Crystal, Symmetry, Method, Remark, Result
BaAg2Sn3, P6/mmm, RPA@r2SCAN, doubtful: it includes the strain energy of another functional's geometry, formation energy -0.29 eV per atom
Al3 N1 P2, "P3m1, trigonal", PET-OMat-S+D3(BJ) (machine-learned potential), -, bulk modulus 101 GPa